First-principles data

r²SCAN predicts that the (001) surface of Nb12O29 (C2/m) has a WF of 3.27 eV.
r²SCAN gives CaCu5-type Fe$_5$Y(20$\bar{2}$1) a WF of 3.68 eV.
r²SCAN gives CuReHf$_2$(111) (Fm$\bar{3}$m, no. 225) a WF of 3.60 eV.
r²SCAN gives Ir$_5$Ru(010) (Cmmm, no. 65) a WF of 5.53 eV.
PBEsol predicts that AlAg$_2$Sr$_2$(100) (Fdd2, no. 43) has a WF of 2.94 eV.
r²SCAN gives the (150) surface of CuPtAsSe2 (Cmc21) a WF of 5.22 eV.
r2SCAN+rVV10 gives YbNaS$_2$(0001) (R$\bar{3}$m, no. 166) a WF of 3.15 eV.
r²SCAN gives Co$_2$TaB$_4$(112) (Immm, no. 71) (ISPIN = 1) a WF of 4.87 eV.
r²SCAN predicts that Cu$_3$Pd$_4$Si(116) (I4/mmm, no. 139) has a WF of 4.65 eV.
r²SCAN predicts that the (105) surface of TbAl4 (Imma) has a WF of 4.06 eV.
r2SCAN+rVV10 gives TaTiSe(001) (P4/nmm, no. 129) a WF of 4.06 eV.
r²SCAN gives Sn$_3$Zr$_5$Si(0001) (P6$_3$/mcm, no. 193) a WF of 3.47 eV.
r²SCAN predicts that Hf$_2$CoN$_2$(001) (I4/mmm, no. 139) has a WF of 3.10 eV.
r²SCAN predicts that MoSc(100) (Fd$\bar{3}$m, no. 227) has a WF of 3.22 eV.
r²SCAN predicts that AgCu$_4$(100) (I4/m, no. 87) has a WF of 4.35 eV.
r²SCAN predicts that the (010) surface of CsBaFe4As4 (Cmmm) has a WF of 1.99 eV.
r²SCAN gives W$_2$HfN(001) (P4/nmm, no. 129) a WF of 3.06 eV.
r²SCAN predicts that Co$_5$MgSc$_{12}$(110) (Immm, no. 71) has a WF of 3.24 eV.
r²SCAN gives Cu$_3$La$_2$(010) (Cmcm, no. 63) a WF of 2.66 eV.
r2SCAN+rVV10 predicts that the (111) surface of TiCuGa2 (P4/mmm) has a WF of 4.42 eV.
r²SCAN predicts that GaAu$_5$Ag(112) (P4/mmm, no. 123) has a WF of 4.94 eV.
r2SCAN+rVV10 predicts that CuSiAsTe(11$\bar{2}$0) (R3m, no. 160) has a WF of 4.80 eV.
PBEsol gives the (116) surface of TiNb7 (I4/mmm) a WF of 4.21 eV.
r²SCAN gives cobalt(331) (Fm$\bar{3}$m, no. 225) a WF of 4.62 eV. Experiment gives Co (fcc, Fm-3m) a work function of 5 eV.